Simulation summary

Within PET-OMAD-S (machine-learned potential), ordered W₀.₅Mo₀.₅ [Cmmm] ((010) plane strained biaxially by +0.75%) is found to have a lowest Γ-point phonon frequency excluding acoustic modes (imaginary reported as negative) of 145.2 cm^-1.
HfSiC₂ [R3m] was studied in DFT-PBEsol (remark: doubtful), where its conduction-band effective mass equals 0.43 m_e.
Mo₄HgPb [C2/m] (at 6 GPa) was studied in DFT-PBEsol, where its cell parameter a equals 9.854 Å, its unit-cell edge length b equals 3.295 Å, its cell length c equals 6.554 Å, its theoretical density equals 13.10 g/cc, its average nearest-neighbour interatomic distance equals 2.713 Å and its minimum first-shell coordination distance d_min of Hg equals 2.870 Å.
Within DFT-PBEsol, Zr₆FeTe₂ [P-62m] (uniaxial strain ∥ [1-100]: +3%, transverse dimensions constant) is found to have a density of electronic states g(E) within roughly 0.2 eV on either side of the Fermi level of 0.791 states/eV per atom and a strain energy of 11.25 meV atom⁻¹.
Within PBE+D3(BJ), 1T-TiTe2 [P-3m1] (+1.2% uniaxial strain along [1-100]) is found to have a density of electronic states g(E) within roughly 0.2 eV on either side of the Fermi level of 0.474 states/eV per atom, a Fermi velocity averaged over the Fermi surface of 4.473 10⁵ m/s, a strain energy of 0.828 meV atom⁻¹ and a uniaxial normal stress (compression negative) of 0.903 GPa.
NaVW2O8 [P2/c] was studied in PBE+U, where its cell parameter a equals 10.03 Å, its unit-cell edge length b equals 5.805 Å, its cell length c equals 5.114 Å and its β (conventional cell) equals 90.70 deg.
Ag₆SiMoO₈ [R3] was studied in DFT-PBE (remark: doubtful), where its ε_s equals 9.4.
delta-hafnium(III) nitride was studied in DFT-PBE, where its elastic stiffness constant C44 equals 118.2 GPa, its Hill-averaged Poisson ratio equals 0.257, its longitudinal wave speed c_L in a polycrystal equals 5.958 km/s, its aggregate shear-wave velocity V_S equals 3.408 km/s and its Debye temperature (elastic) equals 495.6 K. In experiments on HfN (Fm-3m), the C44 is 150 GPa (rock salt), the Poisson's ratio is 0.25 (cubic) and the Debye temperature is 291 K (NaCl type, 298 K, diffraction, X-ray Debye-Waller factors).
ZrSnSe₄ [P-4m2] was studied in DFT-PBEsol, where its cell parameter a equals 4.582 Å, its cell length c equals 7.006 Å, its theoretical density equals 5.936 g/cc and its average nearest-neighbour interatomic distance equals 2.661 Å.
GeSiCSn [Pmm2] was studied in DFT-PBEsol, where its density of electronic states g(E) within roughly 0.2 eV on either side of the Fermi level equals 0.264 states/eV per atom and its Fermi velocity averaged over the Fermi surface equals 8.369 10⁵ m/s.
Within rigid-ion Morse (force field), ordered Sn₀.₅Si₀.₅O₂ [P2₁] ((010) plane strained biaxially by -0.5%) (remark: doubtful: it relaxed to a cell whose proportions differ from the given one's by over 8%) is found to have a strain energy of 0.104 meV atom⁻¹ and an average in-plane stress (tensile positive) of -0.249 GPa.
ordered Ba₀.₅Ca₀.₅F₂ [P4/mmm] ((001) plane strained biaxially by +2%) was studied in DFT-r2SCAN (remark: doubtful), where its orientationally averaged effective hole mass (harmonic average) equals 2.587 m_e.
Within DFT (LDA), Na₃FeO₄ (sodium ferrate(V)) [Pmn2₁] ((001) plane strained biaxially by +1.6%) is found to have a V/N of 12.1 Å³/atom.
ordered HgS₀.₈Te₀.₂ [I-4m2] ((100) plane strained biaxially by +2%) was studied in DFT (LDA), where its strain energy equals 5.486 meV atom⁻¹ and its average in-plane stress (tensile positive) equals 1.698 GPa.
Cs₂AuMnCl₆ [P-3m1] (at 4 GPa) was studied in DFT-PBE, where its density of electronic states g(E) within roughly 0.2 eV on either side of the Fermi level equals 0.382 states/eV per atom, its DOS spin polarization near E_F equals 75.20 % and its largest single-site spin moment (m_max) equals 3.935 Bohr magnetons.
A sheet of MoReSe4 was studied in DFT-PBEsol, where its work function equals 4.31 eV.
GeSi₂C₂Sn [P3m1] ((0001) plane strained biaxially by +1.5%) was studied in PBE+rVV10L, where its density of electronic states g(E) within roughly 0.4 eV on either side of the Fermi level equals 0.101 states/eV per atom.
Mg3Cd2Zn3O8 [P3m1] (-3% uniaxial strain along [1-100]) was studied in DFT-PBE, where its conduction-band effective mass equals 0.19 m_e.
Within DFT-PBEsol, HfTiO4 [C2/m] (+4.5% biaxial strain in the (001) plane) is found to have a longest Ti–X distance (X = first-shell neighbor) of 2.087 Å and a relative change in the (001) interplanar spacing of -2.347 %.
Within DFT-PBEsol, Sr₃Nb₂S₇ [C2/m] is found to have a minimum first-shell coordination distance d_min of S of 2.380 Å and a longest S–X distance (X = first-shell neighbor) of 2.463 Å.
Within DFT-PBEsol, MnNiP₂S₆ [C2] (remark: doubtful: the gap is so narrow that the bands may be inverted) is found to have a conduction-band effective mass of 1.09 m_e.
Within HSE06@PBE, Ga₂AlSb₃ [Imm2] (-3% uniaxial strain parallel to [100]) (remark: doubtful: the k-mesh, or the interpolation on it, may be too coarse) is found to have a calculated direct band gap of 1.130 eV.
ordered Sc₀.₅In₀.₅N [P3m1] ((0001) plane strained biaxially by +1.5%) was studied in DFT-r2SCAN, where its calculated band-gap energy equals 1.66 eV.
CaTiO₃ (calcium titanium trioxide) [P4mm] (fixed PbTiO₃ cell) was studied in DFT (LDA), where its average nearest-neighbour interatomic distance equals 1.975 Å and its ⟨d⟩ from the Ca site to its 8 NNs equals 2.587 Å.
anti-Ruddlesden–Popper Ca₄As₂O was studied in MACE-MPA-0 (machine-learned potential), where its heat of formation equals -1.76 eV/atom.
ordered Si₀.₅Sn₀.₅ [Pmma] was studied in SevenNet-l3i5 (machine-learned potential), where its Debye temperature (elastic) equals 257.5 K.
Within PBE0@PBE, HfPtS4 [P2/m] (-1.2% biaxial strain in the (100) plane) is found to have a calculated direct band gap of 2.364 eV.
Zr2Mo2Si3Ge [Pm] was studied in revPBE, where its calculated band-gap energy equals 0.00 eV.
Within MACE-MPA-0 (machine-learned potential), cubic monocalcium silicate perovskite [Pm-3m] is found to have a K_0 of 225 GPa. Experiment gives it a bulk modulus of 236 GPa (cubic perovskite, 300 K, isothermal, third-order Birch-Murnaghan fit, P-V equation of state).
ZrNbTi₂Si₄ [Pmm2] was studied in DFT-r2SCAN, where its heat of formation equals -0.47 eV/atom.
ordered Ge₀.₁₂₅Si₀.₈₇₅ [P-43m] ((001) plane strained biaxially by -0.75%) was studied in DFT-PBEsol, where its calculated direct band gap equals 0.228 eV.
Within DFT-PBEsol, W₃GaN [Pm-3m] is found to have a density of electronic states g(E) within roughly 0.2 eV on either side of the Fermi level of 0.484 states/eV per atom.